Computed values

Crystal, Symmetry, System, Functional, Remark, Result
GaN, P63mc, "Ti on Ga's site at the I1 stacking fault on (0001), charge +1", r2SCAN, not checked against measurements, "dopant segregation energy at the site closest to the fault plane, taken from the side of the polar fault with the lower dopant energy, negative values meaning segregation is favored 0.033 eV; minimum segregation energy over sites near the planar fault, for the side of the polar fault on which the defect has the lower energy, negative if bound to the fault 0.004 eV"
cubic Ru, "Fm-3m, cubic", substitutional Rh solute on the Ru site at a coherent (111) twin boundary, r2SCAN, not checked against measurements, "ΔE_seg (site adjacent to the fault plane, nearest position, negative = segregation favored) 0.155 eV; ΔE_seg (most favorable site near the fault, negative = segregation favored) -0.026 eV"